Computed values

When As at the Si position in beta-Si₃N₄ (charge -3, As relaxed off the site, like an interstitial beside a vacancy) is calculated with GGA-PBEsol, the distance r(As–N) to the 3rd nearest of the N atoms adjacent to As or to its site before relaxation is 2.87 Å, the longitudinal spring constant between arsenic and its 3rd nearest nitrogen atom among the neighbors of its relaxed and initial positions is 1.8 eV/Å², the As–N distance (4th nearest N among the neighbors of As and of its original site) is 3.69 Å and the stretching constant k(As–N) for the 4th nearest N among atoms neighboring As or its starting site is -0.3 eV/Å².